Simulation summary

When O at the Σ3 (111)[1-10] symmetric tilt grain boundary (coherent twin) in fcc Ir (substituting for Ir, 1.3 solute atoms per nm²) is calculated with PBEsol + Landauer transport (remark: the same calculation in r2SCAN missed its lab check on pure metals' clean boundaries; may not be converged), the specific resistance added to the clean boundary's is 0.117 fΩ m², the specific resistance is 0.214 fΩ m², the mean electron reflection probability is 29.1 % and the Landauer conductance per area is 1.359 ×10¹⁵ S/m². When Ru substituting for Ni at the Σ3 (111)[1-10] symmetric tilt grain boundary in CsCl-type NiAl (7.04 solute atoms per nm²) is calculated with LAK + Landauer transport (remark: the same calculation in r2SCAN missed its lab check on pure metals' clean boundaries; may not be converged), the specific resistance added to the clean boundary's is 0.47 fΩ m², the specific resistance is 1.19 fΩ m², the mean electron reflection probability is 56.1 % and the Landauer conductance per area is 0.4728 ×10¹⁵ S/m². When the Ru-decorated Σ13 [001](510) symmetrical tilt boundary in fcc copper (Cu-site substitution, solute areal density 1.02 nm⁻²) is calculated with PBEsol + Landauer transport (remark: the same calculation in r2SCAN missed its lab check on pure metals' clean boundaries; what a magnetic solute adds depends strongly on the functional; the functionals differ on the solute's moment; may not be converged; its magnetic state is unsure), the specific resistance added to the clean boundary's is 0.15 fΩ m², the specific resistance is 0.261 fΩ m², the mean electron reflection probability is 22.8 % and the Landauer conductance per area is 0.8739 ×10¹⁵ S/m². When the Ni-decorated Σ13(431)/[-111] STGB in bcc-Mo (Mo-site substitution, solute areal density 3.95 nm⁻²) is calculated with LAK + Landauer transport (remark: the same calculation in r2SCAN missed its lab check on pure metals' clean boundaries; may not be converged), the specific resistance added to the clean boundary's is 0.036 fΩ m², the specific resistance is 0.898 fΩ m², the mean electron reflection probability is 50.5 % and the Landauer conductance per area is 0.5626 ×10¹⁵ S/m². We ran r²SCAN + Landauer transport on the fcc Al Σ11 (113)[1-10] symmetric tilt GB with Cu at the boundary (Al-site substitution, solute areal density 7.56 nm⁻²) (remark: this method missed its lab check on pure metals' clean boundaries; the solute changed the boundary's structure; may not be converged) and found that its specific resistance added to the clean boundary's is 0.137 fΩ m², its specific resistance is 0.484 fΩ m², its mean electron reflection probability is 41.0 % and its Landauer conductance per area is 0.8479 ×10¹⁵ S/m². We ran r²SCAN + Landauer transport on Cu at the Σ3 (111)[1-10] symmetric tilt grain boundary in bcc W (interstitial, 2.87 solute atoms per nm²) (remark: this method missed its lab check on pure metals' clean boundaries; may not be converged) and found that its specific resistance added to the clean boundary's is -0.28 fΩ m², its specific resistance is 1.19 fΩ m², its mean electron reflection probability is 50.2 % and its Landauer conductance per area is 0.4208 ×10¹⁵ S/m². We ran PBEsol + Landauer transport on P-for-Si substitution at the (101) twin boundary of MnP-structure NiSi (areal solute density 0.99 atoms/nm²) (remark: the same calculation in r2SCAN missed its lab check on pure metals' clean boundaries; a lower structure may exist; may not be converged) and found that its specific resistance added to the clean boundary's is -0.030 fΩ m², its specific resistance is 1.58 fΩ m², its mean electron reflection probability is 50.0 % and its Landauer conductance per area is 0.3163 ×10¹⁵ S/m². When Co on the Ti sublattice at the (113) twin in C54 TiSi2 (1.4 at./nm² of solute, a < b < c) is calculated with LAK + Landauer transport (remark: the same calculation in r2SCAN missed its lab check on pure metals' clean boundaries; may not be converged), the specific resistance added to the clean boundary's is 0.18 fΩ m², the specific resistance is 1.84 fΩ m², the mean electron reflection probability is 52.6 % and the Landauer conductance per area is 0.2863 ×10¹⁵ S/m². When Sn at the Σ = 9 (221)[1-10] symmetric tilt grain boundary in fcc Rh (Rh-site substitution, solute areal density 4.62 nm⁻²) is calculated with LAK + Landauer transport (remark: the same calculation in r2SCAN missed its lab check on pure metals' clean boundaries; may not be converged), the specific resistance added to the clean boundary's is 0.239 fΩ m², the specific resistance is 0.636 fΩ m², the mean electron reflection probability is 59.1 % and the Landauer conductance per area is 0.9299 ×10¹⁵ S/m². We ran LAK + Landauer transport on Sn replacing Al at the (211) twin in θ-phase CuAl2 (areal solute density 1.36 atoms/nm²) (remark: the same calculation in r2SCAN missed its lab check on pure metals' clean boundaries; may include another fault beside the boundary; may not be converged) and found that its specific resistance added to the clean boundary's is 0.003 fΩ m², its specific resistance is 0.951 fΩ m², its mean electron reflection probability is 47.0 % and its Landauer conductance per area is 0.4941 ×10¹⁵ S/m². When Mn substituting for Ru at the Σ9 (221)[1-10] symmetric tilt grain boundary in CsCl-type RuAl (1.25 solute atoms per nm²) is calculated with PBEsol + Landauer transport (remark: the same calculation in r2SCAN missed its lab check on pure metals' clean boundaries; what a magnetic solute adds depends strongly on the functional; may not be converged), the specific resistance added to the clean boundary's is 0.166 fΩ m², the specific resistance is 0.985 fΩ m², the mean electron reflection probability is 57.6 % and the Landauer conductance per area is 0.5845 ×10¹⁵ S/m². We ran PBEsol + Landauer transport on phosphorus substituting for Co at the Σ3 (112)[1-10] symmetric tilt grain boundary in fluorite CoSi2 (areal solute density 2.89 atoms/nm²) (remark: the same calculation in r2SCAN missed its lab check on pure metals' clean boundaries; the solute changed the boundary's structure; may not be converged) and found that its specific resistance added to the clean boundary's is 0.36 fΩ m², its specific resistance is 1.97 fΩ m², its mean electron reflection probability is 61.6 % and its Landauer conductance per area is 0.3135 ×10¹⁵ S/m². We ran PBEsol + Landauer transport on the Ag-decorated (21-31) twin boundary of hcp-Ru (Ru-site substitution, solute areal density 1.07 nm⁻²) (remark: the same calculation in r2SCAN missed its lab check on pure metals' clean boundaries; may not be converged) and found that its specific resistance added to the clean boundary's is 0.041 fΩ m², its specific resistance is 0.808 fΩ m², its mean electron reflection probability is 55.0 % and its Landauer conductance per area is 0.6802 ×10¹⁵ S/m². When L1₂ Al3Sc Σ11 (113)[1-10] symmetric tilt grain boundary with W replacing Sc (areal solute density 0.9 atoms/nm²) is calculated with LAK + Landauer transport (remark: the same calculation in r2SCAN missed its lab check on pure metals' clean boundaries; may not be converged), the specific resistance added to the clean boundary's is 0.010 fΩ m², the specific resistance is 1.79 fΩ m², the mean electron reflection probability is 50.5 % and the Landauer conductance per area is 0.2826 ×10¹⁵ S/m².